DFT results

According to r²SCAN+rVV10, Mg2CdBe2Te5 (space group P2_1, No. 4) has a formation energy per atom of -0.67 eV atom⁻¹.
At the HSEsol level, Mg2Pt2SnO6(OH)4 (space group R-3, No. 148) shows a formation energy per atom of -1.39 eV atom⁻¹.
At the DFT-r2SCAN level, TiO(CO3) (space group P2_12_12_1, No. 19) shows a formation energy per atom of -2.30 eV atom⁻¹.
According to HSEsol, LiLaAg15Ga8Al7Se32 (space group P1, No. 1) has a formation energy per atom of -0.71 eV atom⁻¹.
At the r²SCAN+U+rVV10 level, MnPtI4 (space group P4_2/mcm, No. 132) shows a formation energy per atom of -0.35 eV atom⁻¹.
According to DFT-r2SCAN, ZrSiTe (zirconium silicon telluride) (space group P4/nmm, No. 129) has a formation energy per atom of -0.90 eV atom⁻¹.
According to r²SCAN+U, Ni5SiO7 (space group R3m) has a formation energy per atom of -1.65 eV atom⁻¹.
According to DFT-r2SCAN, NiPt2 (space group P-3m1, No. 164) has a formation energy per atom of -0.14 eV atom⁻¹.